Simulation summary

## a free-standing (110) film of 4 cation layers cut from rutile (P42/mnm) SnO2, 2×1 cell, with 2 × (O replaced by NH) on each face per 43 Å² cell
r2SCAN on r2SCAN+rVV10 geometries results
remark: not checked against measurements
surface energy σ (mean of both faces, relative to the crystal and free NH3 and H2O at 0 K): 1.5 J/m^2
energy relative to the bulk rutile (P42/mnm) phase and free NH3 and H2O at 0 K: 506.2 meV per cation
energy of reaction of the bare film with NH3 to release H2O, per O replaced by NH (exothermic if negative): 0.276 eV

## a-In–Ga–Zn–O with cation ratio In:Ga:Zn = 1:3:2, Ga atom (neighbours O at 1.81, 1.84 and 1.88 Å; nearest metal Zn at 2.93 Å; 1.62 Å from the defect) with the most spin in its sphere at an O vacancy (charge +1; the missing O was bonded to 1 In, 1 Ga and 2 Zn; nearest metals Ga at 1.6 Å, Zn at 1.8 Å, In at 2.6 Å, Zn at 2.8 Å and Ga at 3.4 Å)
HSE06 on r2SCAN geometries results
remark: not checked against measurements; a learned potential made the glass; this method's Ga and In couplings were 30 to 70% too small in two measured radicals; the isotropic part lacks core polarization; this form is never the stable one in HSE06
⁶⁹Ga isotropic hyperfine coupling constant: 2098 MHz
smallest-magnitude ⁶⁹Ga A-tensor principal value: 2022 MHz
intermediate-magnitude principal component of the gallium-69 hyperfine interaction: 2025 MHz
principal value of A(⁶⁹Ga) with the largest magnitude: 2249 MHz

## *SiBr3 → *SiBr2 + *Br on t-WSi2(112) (tetragonal phase, Si-terminated)
harmonic transition-state theory on optB88-vdW//rev-vdW-DF2 results
remark: the same calculation in rev-vdW-DF2 missed its lab check on barriers; the saddle has no imaginary mode on a rigid slab; the saddle is mainly another motion than the bond's breaking
log10 of the forward rate constant in s⁻¹ at 200 °C: 9.7
log10 of the forward rate constant in s⁻¹ at 300 °C: 10.1
log10 of the forward rate constant in s⁻¹ at 400 °C: 10.4
log10 k_b (s⁻¹ per site, unit coverages) at 300 °C: 6.2

## Ti vacancy in a stack of monoclinic HfO2(010) between TiN(001) electrodes, 4.2 Å inside the electrode from interface 1, at a site bonded to 6 N, 9.4×10¹³ per cm²
DFT (PBEsol) results
remark: one site in one model; not checked against measurements
formation energy at the electrode's Fermi level (against hcp Ti): 3.92 eV

## GaAl7N8 (space group Cm, No. 8), Al-site Cr, an ordered alloy, on the 4b site with 4 N neighbours at a mean 1.89 Å
DD-RSH-CAM results
d_min(Cr–N), q = -2: 2.15 Å
displacement of Cr from the lattice site in charge state -2: 0.10 Å

## OH-terminated α-cristobalite SiO2(101) with 4.9 single Si-OH groups per nm², band of the O-H stretch of weakly hydrogen-bonded OH bonded to Si (one mode per cell) at the reacting site before the step O-HfCl3* + H2S → O-HfCl2(SH)* + HCl (earlier: HfCl4 binds at O-H and loses Cl as HCl), 1.6 nm² cell
r2SCAN+rVV10 results
remark: not checked against measurements
per-cell infrared absorption intensity for light polarized normal to the surface: 110 km/mol

## nitrogen at the Σ5 [001](310) symmetrical tilt grain boundary in fcc iridium, interstitial, 1.07 solute atoms per nm²
r2SCAN meta-GGA results
nearest-neighbour N–Ir spacing (minimum): 1.93 Å
Bader charge on the nitrogen solute: -0.88 e
Δδ_n (normal expansion, relative to clean GB): 0.05 Å

## the aqueous equilibrium [VO(O2)(OH)(H2O)3] ⇌ [VO(O2)(OH)2]⁻ + 2 H2O + H⁺, ligand, in any protonation state: peroxide
LC-ωPBE-D3(BJ)/SMD//B3LYP-D4 with no outer waters and a literature proton hydration energy results
remark: the same calculation in ωB97M-V/SMD missed its lab check; the method's mean absolute error on like measurements is 4.1 log units
pKa (25 °C): -6.3

## the (103)[010] symmetric tilt grain boundary in C11b MoSi2
PBEsol + Landauer transport results
remark: the same calculation in r2SCAN missed its lab check on pure metals' clean boundaries; sensitive to the cell, as the crystal has few channels
areal resistance: 7.22 fΩ m²
average electron reflection coefficient: 52.9 %
areal Landauer conductance: 0.07325 ×10¹⁵ S/m²

## SOCl2 on a Si(100)-(2×1) slab whose dimer atoms each carry one H, coverage 0.85 per nm², intact
r2SCAN+rVV10 results
remark: at best metastable, as a reacted form is lower in r2SCAN+rVV10
Q_Bader(adsorbate), net: -0.05 e
adsorption-induced vacuum level shift: -0.05 eV

## ZrSi2 (space group Cmcm, No. 63), slip by [001] on (010), between atomic planes 1.54 Å apart, axes c < a < b
RPBE on r2SCAN geometries results
remark: not checked against measurements
γ_us (normal relaxation only): 1973 mJ/m²

## alpha-Al2O3 (space group R-3c, No. 167), O-site As
DD-RSH-CAM results
remark: a further charge may be stable; this method missed its lab check
most positive stable charge: 5 e
lower limit of the stable charge states: -1 e